Calculated properties

wurtzite ZnS (space group P63mc) by PBEsol on HSE06 bands + SOC => basal-plane hole mobility at 300 K 41.38 cm2/V·s, mobility of holes in the c direction at 300 K 28.41 cm2/V·s, hole mobility parallel to the applied stress at 300 K 41.38 cm2/V·s, 300 K mobility of holes averaged over directions perpendicular to the stress 34.90 cm2/V·s [lab value: ZnS (cubic, F-43m): hole mobility = 0.001 m²/(V s) (298 K); ZnS (phase not stated): hole mobility = 10 cm²/(V s) (single crystal, 300 K), hole mobility = 10 cm²/(V s) (300 K, high-purity)]
tetragonal Mg2AgAu4 (space group I4/mmm) by DFT (PBEsol) => enthalpy of formation -0.33 eV atom⁻¹
tetragonal La4Pd2Zn2BC (space group I4/mmm), -1.2% uniaxial strain along [100] by DFT (PBEsol) => mean atomic volume 22.4 Å^3/atom
SnH3Cl (space group Cmc21), at 4 GPa by PET-OMAD-S+D3(BJ) (machine-learned potential) => mean atomic volume 13.3 Å^3/atom